Computed values

Compound & Space group & Method & E$_f$ [eV atom⁻¹] \\
\hline
tetragonal CaCoAlSi$_2$ & I$\bar{4}$m2 & LAK & -0.30 \\